Relaxed structures from a DFT study of interstitial Ge at the perfect screw dislocation in Si (Fd-3m)

They can include metastable forms and reference structures, such as a clean host or a free molecule. Learned potentials proposed many of the starting structures, and made any amorphous part.

The defect in the dipole's cell (GeSi576, charge -1, net moment 1 μB), relaxed in r2SCAN:
577
Lattice="20.3435 -18.8596 1.9249 19.8426 18.8596 -1.9245 0 0 15.3992" pbc="T T T"
Si 28.889 9.819 -0.953
Si 13.287 8.959 -0.702
Si 26.649 9.096 -0.724
Si 13.282 6.605 -0.631
Si 15.505 9.77 -0.556
Si 24.41 13.015 -0.577
Si 17.761 5.876 -0.463
Si 24.43 5.937 -0.523
Si 19.979 6.685 -0.452
Si 19.972 9.041 -0.494
Si 22.193 9.849 -0.535
Si 15.504 12.128 -0.526
Si 22.187 12.207 -0.483
Si 17.723 12.933 -0.444
Si 17.788 3.522 -0.323
Si 17.709 15.288 -0.307
Si 19.917 16.105 -0.286
Si 15.732 0.361 -0.034
Si 22.251 0.418 -0.04
Si 39.083 0.388 0.008
Si 19.854 18.457 -0.035
Si 5.595 0.442 0.081
Si 28.756 0.555 0.335
Si 24.639 -3.506 0.39
Si 13.504 -2.813 0.357
Si 5.485 2.786 0.358
Si 34.531 3.475 0.396
Si 26.86 -2.706 0.529
Si 32.313 2.655 0.528
Si 11.319 -3.702 0.643
Si 7.717 3.508 0.606
Si 11.307 -6.02 0.718
Si 7.711 5.882 0.701
Si 29.154 -6.68 0.832
Si 30.012 6.672 0.848
Si 30.02 9.03 0.922
Si 9.055 -6.683 1.045
Si 9.926 6.648 1.047
Si 9.928 9.01 0.966
Si 31.389 -5.963 1.166
Si 31.395 -3.616 1.231
Si 27.753 3.688 1.234
Si 27.758 6.01 1.17
Si 12.17 9.738 1.188
Si 25.536 9.873 1.241
Si 12.204 2.677 1.348
Si 14.411 5.838 1.341
Si 25.54 12.231 1.303
Si 6.763 -2.663 1.379
Si 16.632 6.644 1.438
Si 23.314 6.718 1.408
Si 16.626 9.001 1.387
Si 23.313 9.074 1.375
Si 18.847 9.806 1.432
Si 14.387 12.902 1.394
Si 4.543 -3.483 1.5
Si 33.605 -2.815 1.527
Si 25.566 2.795 1.531
Si 14.426 3.482 1.489
Si 21.096 5.909 1.483
Si 18.838 12.162 1.476
Si 21.056 12.97 1.467
Si 10.285 -0.549 1.602
Si 18.908 2.736 1.638
Si 21.117 3.553 1.616
Si 21.03 15.323 1.611
Si 33.585 -0.464 1.849
Si 23.331 -0.379 1.924
Si 2.199 0.417 1.912
Si 12.405 0.353 1.881
Si 18.964 0.386 1.909
Si 25.5 0.434 1.86
Si 35.776 0.357 1.924
Si 16.766 -0.434 1.955
Si 6.675 -0.338 2.029
Si 19.164 -16.12 2.181
Si 21.373 -15.304 2.202
Si 21.278 -3.539 2.207
Si 16.829 -2.787 2.183
Si 21.35 -12.949 2.332
Si 19.091 -6.701 2.336
Si 21.309 -5.894 2.346
Si 14.618 -3.591 2.288
Si 23.488 -2.723 2.252
Si 35.67 2.702 2.266
Si 4.36 3.575 2.285
Si 16.884 -12.218 2.375
Si 23.568 -12.147 2.406
Si 16.877 -9.861 2.424
Si 23.568 -9.79 2.437
Si 19.099 -9.057 2.38
Si 14.632 -5.946 2.419
Si 14.661 -13.023 2.467
Si 25.793 -6.629 2.507
Si 10.155 -2.772 2.511
Si 12.413 -9.091 2.623
Si 25.788 -8.984 2.573
Si 12.417 -6.743 2.63
Si 28.041 -3.5 2.561
Si 31.159 3.492 2.561
Si 28.031 -5.867 2.692
Si 8.812 2.867 2.654
Si 31.152 5.855 2.7
Si 28.778 0.582 2.799
Si 8.71 0.561 2.932
Si 28.892 9.833 2.9
Si 7.934 -5.862 3.037
Si 11.059 5.847 3.041
Si 32.523 -6.778 3.102
Si 30.282 -2.838 3.127
Si 28.909 2.887 3.08
Si 26.648 6.743 3.142
Si 26.655 9.093 3.138
Si 7.947 -3.494 3.155
Si 11.06 3.481 3.181
Si 13.288 6.621 3.227
Si 13.285 8.979 3.161
Si 24.433 5.939 3.325
Si 15.506 9.776 3.299
Si 22.19 9.842 3.316
Si 15.5 12.133 3.333
Si 24.407 13.005 3.27
Si 24.447 3.584 3.449
Si 17.755 5.869 3.388
Si 19.974 6.679 3.399
Si 19.969 9.035 3.357
Si 22.186 12.199 3.366
Si 17.718 12.939 3.41
Si 34.714 -3.603 3.453
Si 3.395 -2.717 3.486
Si 15.563 2.695 3.473
Si 17.778 3.512 3.527
Si 17.69 15.295 3.549
Si 36.926 -2.791 3.558
Si 22.237 2.772 3.558
Si 19.902 16.107 3.57
Si 26.765 -0.33 3.741
Si 3.24 -0.377 3.827
Si 36.892 -0.438 3.817
Si 15.602 0.354 3.833
Si 22.269 0.421 3.824
Si 32.557 0.354 3.837
Si 19.833 18.457 3.848
Si 30.449 -0.607 3.894
Si 13.378 -0.46 3.932
Si 20.086 -0.403 3.853
Si 5.406 0.437 3.902
Si 39.092 0.382 3.854
Si 22.494 -16.093 4.103
Si 18.04 -15.343 4.141
Si 17.949 -3.572 4.123
Si 20.158 -2.755 4.1
Si 24.644 -3.482 4.233
Si 13.491 -2.805 4.208
Si 5.472 2.796 4.211
Si 18.012 -12.987 4.278
Si 24.688 -12.931 4.335
Si 20.231 -12.178 4.267
Si 20.224 -9.821 4.307
Si 22.446 -9.015 4.348
Si 15.757 -6.727 4.332
Si 22.443 -6.656 4.295
Si 17.974 -5.926 4.255
Si 26.868 -2.663 4.349
Si 34.529 3.483 4.251
Si 13.541 -12.24 4.438
Si 15.759 -9.084 4.365
Si 24.666 -5.847 4.389
Si 32.311 2.675 4.381
Si 26.911 -12.15 4.504
Si 13.54 -9.888 4.502
Si 26.912 -9.796 4.515
Si 11.259 -3.526 4.458
Si 7.657 3.686 4.494
Si 11.267 -5.9 4.555
Si 7.67 6.005 4.567
Si 29.148 -6.688 4.684
Si 30.017 6.661 4.689
Si 29.142 -9.045 4.759
Si 9.93 9.027 4.818
Si 30.02 9.021 4.765
Si 9.051 -6.665 4.902
Si 9.922 6.669 4.892
Si 31.405 -6.034 4.998
Si 27.785 5.932 5.016
Si 31.407 -3.715 5.053
Si 27.787 3.579 5.082
Si 12.164 9.765 5.055
Si 25.531 9.874 5.092
Si 6.774 -2.694 5.201
Si 12.213 2.646 5.226
Si 14.41 5.825 5.192
Si 16.627 8.998 5.238
Si 23.312 9.068 5.226
Si 25.531 12.227 5.157
Si 14.379 12.914 5.25
Si 4.552 -3.499 5.342
Si 14.434 3.464 5.346
Si 21.097 5.907 5.332
Si 16.631 6.639 5.29
Si 23.314 6.712 5.259
Si 18.849 9.806 5.282
Si 18.843 12.163 5.324
Si 21.063 12.973 5.315
Si 33.587 -2.818 5.375
Si 25.573 2.798 5.372
Si 8.69 0.532 5.453
Si 18.908 2.736 5.484
Si 21.119 3.552 5.464
Si 21.04 15.33 5.453
Si 33.621 -0.463 5.737
Si 6.572 -0.37 5.734
Si 23.427 -0.367 5.75
Si 18.972 0.384 5.735
Si 25.638 0.451 5.657
Si 16.781 -0.436 5.759
Si 35.799 0.346 5.787
Si 2.196 0.415 5.815
Si 12.298 0.322 5.877
Si 19.164 -16.127 6.032
Si 16.827 -2.786 6.026
Si 21.375 -15.314 6.051
Si 14.617 -3.595 6.135
Si 21.289 -3.529 6.055
Si 23.501 -2.71 6.099
Si 35.665 2.689 6.116
Si 4.356 3.575 6.141
Si 21.354 -12.958 6.182
Si 16.885 -12.213 6.227
Si 19.101 -9.051 6.233
Si 19.096 -6.695 6.19
Si 21.316 -5.886 6.198
Si 14.664 -13.018 6.325
Si 23.572 -12.154 6.257
Si 16.88 -9.856 6.276
Si 23.567 -9.797 6.287
Si 14.633 -5.949 6.261
Si 30.356 -0.613 6.282
Si 12.409 -9.087 6.445
Si 25.794 -9.014 6.417
Si 12.41 -6.731 6.432
Si 25.79 -6.652 6.352
Si 28.007 -3.501 6.383
Si 8.821 2.755 6.36
Si 31.142 3.488 6.419
Si 28.014 -5.867 6.538
Si 10.165 -2.883 6.505
Si 31.14 5.854 6.551
Si 28.89 9.815 6.747
Si 10.265 -0.578 6.782
Si 7.918 -5.862 6.895
Si 30.246 -2.869 6.875
Si 11.042 5.846 6.883
Si 32.507 -6.745 6.985
Si 7.917 -3.497 7.034
Si 28.911 2.823 6.98
Si 11.029 3.478 7.003
Si 26.653 6.725 6.969
Si 13.285 8.961 7.002
Si 26.655 9.074 6.973
Si 13.28 6.607 7.07
Si 15.504 9.773 7.145
Si 24.412 13.013 7.126
Si 17.764 5.875 7.239
Si 24.437 5.928 7.172
Si 19.974 9.039 7.207
Si 22.195 9.846 7.167
Si 15.501 12.132 7.178
Si 22.19 12.204 7.217
Si 34.691 -3.591 7.311
Si 3.414 -2.716 7.327
Si 15.582 2.701 7.331
Si 24.454 3.573 7.301
Si 19.982 6.683 7.25
Si 17.72 12.934 7.256
Si 36.906 -2.786 7.418
Si 28.775 0.536 7.449
Si 22.242 2.768 7.404
Si 17.791 3.52 7.379
Si 17.701 15.29 7.387
Si 19.911 16.106 7.409
Si 32.247 0.275 7.6
Si 22.296 0.416 7.649
Si 13.569 -0.455 7.747
Si 3.373 -0.374 7.685
Si 20.088 -0.402 7.693
Si 26.659 -0.368 7.669
Si 36.846 -0.437 7.705
Si 15.734 0.36 7.671
Si 39.042 0.382 7.72
Si 19.845 18.458 7.66
Si 5.597 0.443 7.783
Si 20.161 -2.753 7.949
Si 22.487 -16.091 7.965
Si 18.032 -15.346 7.989
Si 17.948 -3.565 7.972
Si 18.009 -12.991 8.127
Si 20.228 -12.181 8.114
Si 22.444 -6.661 8.146
Si 17.969 -5.921 8.105
Si 24.642 -3.497 8.078
Si 13.504 -2.813 8.059
Si 5.486 2.787 8.058
Si 34.491 3.444 8.092
Si 24.69 -12.929 8.194
Si 20.224 -9.825 8.156
Si 15.753 -9.082 8.216
Si 22.446 -9.018 8.196
Si 15.749 -6.725 8.183
Si 24.666 -5.856 8.236
Si 26.859 -2.685 8.208
Si 32.262 2.614 8.22
Si 13.528 -12.23 8.288
Si 13.526 -9.866 8.349
Si 11.319 -3.703 8.344
Si 7.718 3.511 8.306
Si 26.905 -12.127 8.403
Si 26.91 -9.776 8.393
Si 11.307 -6.022 8.419
Si 7.711 5.886 8.4
Si 29.146 -6.664 8.535
Si 30.015 6.66 8.548
Si 29.143 -9.028 8.612
Si 30.02 9.021 8.621
Si 9.055 -6.686 8.745
Si 9.926 6.656 8.745
Si 9.927 9.02 8.663
Si 31.37 -5.913 8.853
Si 31.323 -3.549 8.94
Si 27.768 3.63 8.931
Si 27.77 5.964 8.868
Si 12.164 9.762 8.88
Si 25.543 9.856 8.94
Si 12.204 2.677 9.047
Si 14.411 5.84 9.04
Si 25.544 12.219 9.002
Si 6.764 -2.664 9.079
Si 16.632 6.645 9.137
Si 23.323 6.708 9.107
Si 16.626 9.001 9.086
Si 23.318 9.066 9.075
Si 18.847 9.806 9.131
Si 14.378 12.92 9.089
Si 4.545 -3.484 9.2
Si 33.551 -2.808 9.235
Si 25.572 2.791 9.231
Si 14.426 3.483 9.189
Si 21.103 5.904 9.182
Si 18.839 12.161 9.173
Si 21.057 12.969 9.164
Si 10.286 -0.55 9.303
Si 29.799 -0.378 9.343
Si 18.916 2.734 9.337
Si 21.128 3.548 9.315
Si 21.03 15.323 9.304
Si 33.403 -0.464 9.542
Si 23.387 -0.374 9.62
Si 35.654 0.34 9.636
Si 2.193 0.418 9.608
Si 12.405 0.353 9.581
Si 18.984 0.384 9.605
Si 25.572 0.441 9.563
Si 16.779 -0.435 9.654
Si 6.679 -0.338 9.727
Si 19.151 -16.124 9.885
Si 21.364 -15.306 9.904
Si 21.289 -3.536 9.907
Si 16.833 -2.788 9.884
Si 21.348 -12.95 10.033
Si 19.092 -6.702 10.036
Si 21.312 -5.892 10.046
Si 14.62 -3.592 9.989
Si 23.504 -2.721 9.951
Si 35.637 2.689 9.966
Si 4.36 3.577 9.984
Si 16.87 -12.231 10.075
Si 23.567 -12.143 10.106
Si 16.872 -9.87 10.123
Si 23.573 -9.782 10.137
Si 19.095 -9.061 10.08
Si 14.632 -5.947 10.119
Si 14.644 -13.045 10.166
Si 25.809 -6.606 10.208
Si 28.043 -3.43 10.231
Si 10.155 -2.774 10.211
Si 12.412 -9.096 10.323
Si 25.794 -8.967 10.272
Si 12.416 -6.746 10.33
Si 31.146 3.469 10.27
Si 28.046 -5.815 10.397
Si 8.814 2.868 10.352
Si 31.144 5.837 10.403
Si 8.712 0.562 10.631
Si 28.893 9.824 10.601
Si 7.935 -5.866 10.737
Si 30.195 -2.487 10.728
Si 11.059 5.85 10.738
Si 32.509 -6.748 10.789
Si 28.896 2.903 10.832
Si 26.662 6.713 10.847
Si 26.661 9.071 10.837
Si 7.947 -3.497 10.855
Si 11.061 3.484 10.879
Si 13.286 6.63 10.922
Si 13.281 8.989 10.852
Si 24.439 5.93 11.029
Si 15.505 9.781 10.993
Si 22.191 9.84 11.013
Si 15.499 12.139 11.023
Si 24.407 13.003 10.965
Si 34.713 -3.581 11.145
Si 28.746 0.627 11.133
Si 17.756 5.868 11.085
Si 19.976 6.677 11.096
Si 19.97 9.034 11.054
Si 22.186 12.197 11.063
Si 17.719 12.94 11.104
Si 3.396 -2.716 11.182
Si 15.565 2.695 11.171
Si 17.78 3.511 11.223
Si 24.457 3.575 11.156
Si 17.7 15.296 11.237
Si 36.926 -2.785 11.251
Si 22.246 2.767 11.26
Si 19.909 16.108 11.263
Si 3.244 -0.375 11.519
Si 26.679 -0.353 11.54
Si 36.867 -0.433 11.494
Si 15.605 0.353 11.528
Si 22.299 0.416 11.522
Si 39.076 0.384 11.54
Si 19.841 18.459 11.527
Si 13.38 -0.462 11.629
Si 20.107 -0.403 11.552
Si 5.408 0.438 11.597
Si 32.433 0.354 11.623
Si 22.493 -16.092 11.801
Si 18.015 -15.354 11.84
Si 17.954 -3.572 11.823
Si 20.165 -2.755 11.8
Si 24.649 -3.49 11.941
Si 13.491 -2.806 11.907
Si 5.474 2.797 11.908
Si 18.001 -12.995 11.977
Si 24.689 -12.928 12.033
Si 20.222 -12.183 11.966
Si 20.221 -9.826 12.006
Si 22.444 -9.018 12.047
Si 15.756 -6.731 12.031
Si 22.443 -6.659 11.996
Si 17.974 -5.927 11.954
Si 34.513 3.484 11.955
Si 13.532 -12.25 12.138
Si 15.755 -9.088 12.064
Si 24.666 -5.851 12.091
Si 26.875 -2.681 12.064
Si 32.293 2.678 12.106
Si 26.911 -12.145 12.202
Si 13.537 -9.896 12.201
Si 26.916 -9.789 12.212
Si 11.259 -3.528 12.157
Si 7.658 3.687 12.191
Si 11.266 -5.903 12.254
Si 30.359 -0.487 12.284
Si 7.672 6.006 12.265
Si 29.158 -6.675 12.378
Si 30.012 6.651 12.397
Si 29.144 -9.034 12.457
Si 9.933 9.028 12.511
Si 30.019 9.014 12.468
Si 9.051 -6.671 12.602
Si 9.924 6.67 12.589
Si 31.403 -6.006 12.688
Ge 31.397 -3.625 12.667
Si 12.167 9.77 12.75
Si 27.786 3.573 12.846
Si 27.78 5.929 12.754
Si 25.531 9.873 12.784
Si 6.772 -2.694 12.899
Si 12.213 2.647 12.924
Si 14.409 5.828 12.887
Si 16.626 8.999 12.933
Si 23.312 9.068 12.924
Si 25.53 12.227 12.852
Si 14.386 12.916 12.944
Si 4.55 -3.5 13.038
Si 14.433 3.466 13.041
Si 21.096 5.907 13.03
Si 16.63 6.64 12.986
Si 23.314 6.711 12.956
Si 18.848 9.806 12.978
Si 18.843 12.164 13.02
Si 21.062 12.974 13.012
Si 33.626 -2.793 13.086
Si 25.569 2.792 13.094
Si 8.69 0.533 13.151
Si 18.907 2.736 13.182
Si 21.118 3.551 13.161
Si 21.04 15.331 13.152
Si 6.571 -0.37 13.432
Si 33.668 -0.44 13.422
Si 18.971 0.383 13.426
Si 25.599 0.446 13.433
Si 16.781 -0.437 13.453
Si 23.403 -0.371 13.49
Si 2.201 0.417 13.503
Si 35.834 0.366 13.483
Si 12.298 0.322 13.574
Si 19.159 -16.125 13.725
Si 21.372 -15.314 13.747
Si 16.826 -2.788 13.723
Si 14.616 -3.597 13.833
Si 21.289 -3.533 13.759
Si 23.503 -2.717 13.808
Si 35.678 2.706 13.811
Si 4.358 3.575 13.838
Si 21.353 -12.958 13.879
Si 16.88 -12.215 13.927
Si 19.099 -9.053 13.931
Si 19.094 -6.697 13.889
Si 21.313 -5.889 13.897
Si 14.659 -13.019 14.027
Si 23.572 -12.153 13.955
Si 16.878 -9.858 13.975
Si 23.569 -9.797 13.986
Si 14.632 -5.951 13.959
Si 12.406 -9.092 14.145
Si 25.797 -9.014 14.116
Si 12.409 -6.734 14.131
Si 25.796 -6.651 14.053
Si 28.024 -3.506 14.107
Si 8.821 2.755 14.059
Si 31.122 3.469 14.142
Si 28.025 -5.87 14.239
Si 10.163 -2.883 14.203
Si 31.132 5.841 14.261
Si 10.265 -0.578 14.479
Si 7.917 -5.862 14.593
Si 30.277 -2.922 14.647
Si 11.043 5.845 14.58
Si 32.51 -6.738 14.666
Si 7.915 -3.497 14.733
Si 30.438 -0.608 14.651
Si 11.03 3.477 14.701
Si 26.638 6.755 14.674
Si 28.906 2.755 14.758
Si 34.732 -3.588 14.999
Si 3.414 -2.716 15.025
Si 15.579 2.702 15.028
Si 24.442 3.581 15.007
Si 36.939 -2.786 15.114
Si 22.23 2.771 15.108
Si 13.568 -0.454 15.444
Si 3.371 -0.373 15.381
Si 20.057 -0.404 15.396
Si 26.653 -0.38 15.423
Si 36.904 -0.436 15.38
Si 32.477 0.323 15.361
Si 20.153 -2.755 15.648
Si 22.489 -16.09 15.659
Si 18.043 -15.337 15.687
Si 17.942 -3.568 15.67
Si 18.015 -12.983 15.824
Si 20.232 -12.178 15.812
Si 22.44 -6.664 15.845
Si 17.966 -5.924 15.804
Si 24.69 -12.93 15.892
Si 20.225 -9.824 15.854
Si 15.751 -9.085 15.915
Si 22.445 -9.02 15.895
Si 15.746 -6.728 15.882
Si 24.662 -5.865 15.935
Si 13.522 -12.235 15.991
Si 13.522 -9.87 16.049
Si 26.906 -12.131 16.101
Si 26.911 -9.781 16.092
Si 29.148 -9.041 16.311
